GGA-PBEsol run on wurtzite Al0.67Sc0.33N with Ga on 8.33% of the cation sites, (0001) film at +1% biaxial strain, one quasi-random Al28Sc16Ga4N48 cell, single domain (remark: not checked against measurements) finished: elastic constant C11 = 286 GPa, elastic constant C12 = 143 GPa, elastic constant C13 = 129 GPa, elastic constant C33 = 165 GPa, elastic constant C44 = 101 GPa
r²SCAN+rVV10 run on β-Si₃N₄(0001) surface with 6.0 NH₂ and 6.0 NH groups per nm², C atom (in C9H17N2Zr; bonded to H, 2 C and Zr; one of 5 alike) of the adsorbed product of the step N-H* + ZrCp(NMe2)3 → N-Zr(C5H5)(NMe2)2* + HNMe2, coverage = 0.67/nm2 (remark: the product may have lower forms) finished: bond length C-H = 1.08 Å, bond length C-C = 1.41 Å, bond length C-Zr = 2.54 Å, height above the adsorbate-free surface's top heavy atom = 3.7 Å
a collision-limit estimate on ωB97M-V//PBE0-D3(BJ) run on gas-phase reaction La(iBu)3 → La(iBu)2 + iBu (remark: not checked against measurements) finished: log10 of an upper bound on the high-pressure rate constant in s⁻¹ (200 °C) = -10.8, log10 of an upper bound on the high-pressure rate constant in s⁻¹ (300 °C) = -5.2, log10 of an upper bound on the high-pressure rate constant in s⁻¹ (400 °C) = -1.2
HSE06-D3//r²SCAN+rVV10 run on octafluorocyclobutane adsorbed on 4H-SiC(0001), with one H on each top Si atom, molecular adsorption, coverage 1.02 nm⁻² (remark: not checked against measurements) finished: adsorption energy (negative if bound) = -0.25 eV
r²SCAN with half a core hole run on In-Ga-Zn oxide (amorphous, 3:1:2 metal atomic ratio), O atom (neighbours Zn at 1.79 Å (which has 3 O), In at 2.06 Å (5 O), In at 2.06 Å (5 O); 3.19 Å from the defect) at an O vacancy (charge +2; the missing O was bonded to 2 In, 1 Ga and 1 Zn; nearest metals In at 2.1 Å, In at 2.3 Å, Ga at 2.4 Å, Zn at 2.9 Å and Ga at 3.3 Å) (remark: such values missed their lab check; a learned potential made the glass; includes a lasting rearrangement of the glass) finished: shift of the onset of the O K-edge absorption (relative to the same atom without the defect) = 0.03 eV, shift of the centroid of the O K-edge absorption (relative to the same atom without the defect) = 0.15 eV
HSE06 on r²SCAN geometries run on InGaZnO₄ (amorphous), In atom (bonded to 5 O; to 6 O without the defect; 2.37 Å from the defect) at an O vacancy holding one H (charge +1; as H on metal; the missing O was bonded to 2 In, 1 Ga and 1 Zn; nearest metals Ga at 2.0 Å, In at 2.3 Å, Zn at 2.3 Å, In at 2.4 Å and Zn at 3.3 Å) (remark: such values missed their lab check, which had only other elements; a learned potential made the glass; the sign means little, as η is near 1) finished: quadrupole coupling C_Q of ¹¹⁵In = 221 MHz
ωB97M-V//ωB97X-D3(BJ) run on gas-phase dissociative electron attachment e⁻ + Si(nPr)(OMe) → Si(nPr)⁻ + OCH3 (remark: not checked against measurements) finished: thermochemical threshold energy at 0 K = 3.95 eV
LC-ωPBE-D3(BJ)/SMD//B3LYP-D4 run on F⁻-promoted Ge–Si bond hydrolysis of the SiGe cluster model Ge(SiH₃)(OH)₂-SiH₃ in water, associative pathway, 3 additional explicit waters, etchant concentration 1 mol/L (remark: this method missed its lab check; in ωB97M-V/SMD it lies below a neighboring minimum, so is no barrier from that side) finished: Gibbs energy of the third transition state relative to the separated reactants (2 H transfers, 25 °C) = 135.4 kJ/mol
CCSD(T)//ωB97X-D3(BJ) run on the gas-phase ligand exchange Al(CH3CH(CH3)O)(CH3)2 + AlH3 → AlH(CH3CH(CH3)O)(CH3) + AlH2(CH3) (remark: not checked against measurements) finished: reaction enthalpy at 298 K = 0.8 kJ/mol
r²SCAN+rVV10 run on borophosphosilicate glass (Si₂₈B₆P₄O₇₅, B:P:Si = 3:2:14), one HF molecule, site of lowest insertion energy in one supercell, nearest atom of the unperturbed glass 2.58 Å from its center, tightest contact H–O 1.56 Å, thermal motion neglected (remark: the glass is a bond-switching model; for the intact gas, which may also react with the glass) finished: Bader charge of the molecule = -0.06 e, bond length in the molecule = 0.973 Å, largest displacement of an atom of the glass = 0.14 Å, strain energy of the glass = 0.07 eV
PBEsol ΔSCF on r²SCAN+rVV10 geometries run on bare Mo(110), C atom (in C3H9Si; bonded to 3 H and Si) of reacted SiMe3Cl (split into C3H9Si (on Mo) and Cl (on Mo)), coverage 0.89 per nm² (remark: its lab check passed, but had no case like this; other products may be lower) finished: core-level C 1s binding energy (from the Fermi level, calibrated to one measured line) = 283.85 eV
LAK + Boltzmann transport with a constant mean free path run on BaPd2P4 (I4/mmm), r2SCAN structure (remark: not checked against measurements) finished: transverse orbital magnetoresistance Δρ/ρ (averaged over three axes, with field times mean free path at 100 T nm) = 3.1 %, transverse orbital magnetoresistance Δρ/ρ (averaged over three axes, with field times mean free path at 1000 T nm) = 88 %, longitudinal orbital magnetoresistance Δρ/ρ (averaged over three axes, with field times mean free path at 100 T nm) = 1.0 %, longitudinal orbital magnetoresistance Δρ/ρ (averaged over three axes, with field times mean free path at 1000 T nm) = 21 %
RPBE run on Σ31 (651)[-111] symmetric tilt grain boundary in CsCl-type RhAl (remark: not checked against measurements) finished: work of separation = 2.32 J/m²
RPBE//rev-vdW-DF2 run on dissociation of MoO₂Cl₂* into MoOCl₂* and O* on the Si-terminated (112) surface of tetragonal MoSi₂ precovered with 16.9 Si/nm², simulation cell of 1.24 nm² in the surface plane (remark: the layer has a lower arrangement that the search missed; the saddle has no imaginary mode on a rigid slab; the surface itself rearranges; counts from the reactant's rearranged layer; the top may be too high, as its layer is in a higher form than the reactant's; the saddle is mainly another motion than the bond's breaking; further bonds break past the saddle) finished: energy of the transition state relative to the gas-phase reactant = -0.44 eV
HSE06 on r²SCAN geometries run on amorphous In-Ga-Zn oxide (In:Ga:Zn = 2:1:3), O atom (neighbours Zn at 1.92 Å (which has 4 O), Ga at 2.02 Å (5 O), In at 2.26 Å (5 O), In at 2.37 Å (5 O); 2.54 Å from the defect) at an O vacancy (charge +1; the missing O was bonded to 2 In and 2 Zn; nearest metals In at 1.8 Å, Zn at 1.8 Å, Zn at 2.4 Å, In at 2.4 Å and Zn at 3.7 Å) (remark: not checked against measurements; a learned potential made the glass; it may ionize in a larger cell; this form is never the stable one in HSE06) finished: isotropic ¹⁷O hyperfine coupling = -41.7 MHz, principal ¹⁷O hyperfine value (smallest in size) = -29.3 MHz, principal ¹⁷O hyperfine value (middle in size) = -29.4 MHz, principal ¹⁷O hyperfine value (largest in size) = -66.2 MHz
ωB97M-V/SMD//B3LYP-D4 with 12 explicit outer waters run on reaction [Zn(NH₃)₂(H₂O)₄]²⁺ ⇌ [Zn(NH₃)₂(OH)(H₂O)₂]⁺ + H₂O + H⁺ in aqueous solution (remark: this method missed its lab check; the method's mean absolute error on like measurements is 1.6 log units) finished: pKa at 25 °C = 8.9, standard Gibbs energy of reaction at 25 °C = 50.8 kJ/mol
r²SCAN+rVV10 run on tetragonal (P42/nmc) HfO2 with Mg on 3.12% of the cation sites and compensating vacancies on 1.56% of the O sites, clamped to the polar phase's (111) plane at -1% biaxial strain, in its own lowest orientation, one quasi-random Hf31MgO63 cell (remark: the tetragonal cell is distorted, and is tetragonal only on average) finished: mean Bader charge of Mg = 1.77 e, mean Bader charge of Hf = 2.73 e, mean Bader charge of O = -1.37 e
HSE06 hybrid DFT run on N on C's site with added H near the interface of SiO2 on 4H-SiC(11-20), distance 2.4 Å from interface 1 into 4H-SiC (remark: one site in one model; the passivant doesn't stay bonded at the defect; its depth differs with its charge; this method missed its lab check) finished: transition level above valence band of 4H-SiC (+2/0) = 0.43 eV
B2GP-PLYP-D3(BJ)//ωB97X-D3(BJ) run on ion-pair production in the gas phase (e + ZnF(NH₂) → Zn(NH₂)⁺ + F⁻ + e) (remark: not checked against measurements) finished: thermochemical threshold energy at 0 K = 9.97 eV
r2SCAN meta-GGA run on TiAl (P4/mmm), free-standing 0.95 nm diameter [001] nanowire, indices of the four-atom cell, 18 atoms per repeat, as Al9Ti9 (remark: magnetic here, unlike the bulk, perhaps spuriously) finished: mean change in bond length on relaxing from the ideal cut = -2.0 %, largest distance between nuclei across the wire = 8.5 Å
r²SCAN molecular dynamics run on pristine copper (111) surface, one impact of a neutral 25 eV H atom, normal incidence, impact parameters 0.71 and 1.90 Å to two top-layer Cu atoms, slab at 0 K, depth measured from the topmost host atom, positive inward (remark: the total energy wasn't well conserved; one trajectory, not a mean; leaves out the loss to the electrons, which may be larger) finished: gain in potential energy (at 26.6 fs) = -0.41 eV, gain in potential energy (at 67.2 fs) = 0.80 eV
HISS run on zinc-blende SiGe, Ge vacancy (V_Ge), alloy with ordered site occupancy, spin-only moment 0 μ_B at charge state 0, 1 μ_B at charge state -1 (remark: the same atoms are lower as another defect; a lower electronic state was found; the spin is unsure; such barriers missed their lab check, and real ones can be far lower) finished: Marcus capture barrier (electron capture at charge 0) = 0.27 eV, Marcus capture barrier (hole capture at charge -1) = 0.24 eV
optB88-vdW//r²SCAN+rVV10 run on Cu native-oxide surrogate, Cu₂O(100) with 5.6 bridging OH per square nanometer, reaction O-H* + HfCl4 → O-HfCl3* + HCl at a full inhibitor layer of butylphosphonic acid (bound by BuPO3H2 + OH* → PC4H10O3* + H2O; 5.6 per nm²), less one molecule per cell,, lateral cell area: 1.43 nm² (remark: not checked against measurements; from a constrained structure, not a true saddle; the reference layer relaxed to a lower form; the true top may be higher) finished: transition-state energy (relative to the separated reactants) = 0.91 eV, activation barrier (from the adsorbed state) = 1.60 eV, shift of the transition-state energy by the inhibitor (inhibited less uninhibited surface, each at its best site) = 1.59 eV
RPBE//rev-vdW-DF2 run on decomposition of adsorbed CHCC(C)CHCHC to adsorbed CHCCCHCHC and adsorbed atomic carbon on the Ir(211) surface (remark: not checked against measurements) finished: reaction energy (each species adsorbed separately) = -0.04 eV
r²SCAN + Boltzmann transport with a constant mean free path run on B2 LiAg, structure optimized with r2SCAN (remark: not checked against measurements) finished: transverse orbital magnetoresistance Δρ/ρ (averaged over three axes, with field times mean free path at 100 T nm) = 0.77 %, transverse orbital magnetoresistance Δρ/ρ (averaged over three axes, with field times mean free path at 1000 T nm) = 25 %, longitudinal orbital magnetoresistance Δρ/ρ (averaged over three axes, with field times mean free path at 100 T nm) = 0.090 %, longitudinal orbital magnetoresistance Δρ/ρ (averaged over three axes, with field times mean free path at 1000 T nm) = 1.2 %
optB88-vdW//rev-vdW-DF2 run on Al(CH₂CHCH₂)Cl₂(a) → Al(CH₂CHCH₂)Cl(a) + Cl(a) on CoAl(110)-Al/Co (remark: the same calculation in rev-vdW-DF2 missed its lab check) finished: activation barrier from the adsorbed reactant = 0.16 eV, energy of the transition state relative to the gas-phase reactant = -2.68 eV
PBE0-D3(BJ)//ωB97X-D3(BJ) run on gas-phase dissociative electron attachment e⁻ + Ru(CO)3(CNMe) → Ru(CO)2(CNMe)⁻ + CO, CNMe: methyl isocyanide (remark: not checked against measurements) finished: thermochemical threshold energy at 0 K = 0.64 eV
PBEsol (partly with r²SCAN force constants) + 3- and 4-phonon and isotope scattering run on MgO (Fm-3m) (remark: not checked against measurements) finished: mean phonon scattering rate at 300 K (2 THz) = 53 ns⁻¹, mean phonon scattering rate at 300 K (3 THz) = 150 ns⁻¹, mean phonon scattering rate at 300 K (4 THz) = 300 ns⁻¹, mean phonon scattering rate at 300 K (6 THz) = 310 ns⁻¹, mean phonon scattering rate at 300 K (8 THz) = 350 ns⁻¹, mean phonon scattering rate at 300 K (12 THz) = 550 ns⁻¹
r2SCAN meta-GGA run on polar orthorhombic (Pca21) HfO2 with Ni on 6.25% of the cation sites and compensating vacancies on 3.12% of the O sites, stress-free, one quasi-random Hf30Ni2O62 cell finished: mean static permittivity (at fixed strain) = 21.1, static permittivity along the long axis a (at fixed strain) = 18.7, static permittivity along b (at fixed strain) = 22.1, static permittivity along the polar axis c (at fixed strain) = 22.5
HSE06 on r²SCAN geometries run on In-Ga-Zn oxide (amorphous, 5:1:3 metal atomic ratio), O atom (bonded to 2 In and 2 Zn; 2.76 Å from the defect) at an O vacancy holding one H (charge +1; as H on metal; the missing O was bonded to 1 Ga and 2 Zn; nearest metals Ga at 1.8 Å, Zn at 2.0 Å, Zn at 2.3 Å, Zn at 2.9 Å and Zn at 3.2 Å) (remark: such values missed their lab check; a learned potential made the glass; the sign means little, as η is near 1) finished: quadrupole coupling C_Q of ¹⁷O = -1.55 MHz
rev-vdW-DF2 run on Ir_Pt in free-standing monolayer 1T-PtS₂ (remark: such values missed their lab check) finished: transition level above valence band (+1/0) = -0.17 eV, transition level below conduction band (+1/0) = 1.93 eV, transition level relative to the vacuum level (+1/0) = -6.73 eV, transition level above valence band (0/-1) = 0.82 eV, transition level below conduction band (0/-1) = 0.94 eV, transition level relative to the vacuum level (0/-1) = -5.75 eV
LAK ΔSCF on r²SCAN geometries run on MIM structure with a monoclinic HfO₂(010) dielectric, TiN(001) electrodes and 3.7 × 10¹⁴ cm⁻² of excess O, Hf atom (bonded to 5 O at 1.99 to 2.19 Å and 1 F at 2.02 Å; bonded to the added F; 3.6 Å into the monoclinic HfO2(010) from the electrode's outer plane) at interstitial F (2.6 Å into the monoclinic HfO2(010) from the electrode's outer plane) in a stack (remark: atoms' shifts narrowly missed their lab check; one small model of the interface; includes a wider rearrangement of the stack; without the defect, a final state screened by an electron from the metal, up to 1 eV under the poorly screened one; the frozen core made Hf's shifts 21% too large in test molecules) finished: core-level Hf 4f binding-energy shift (relative to the same atom without the defect) = -0.13 eV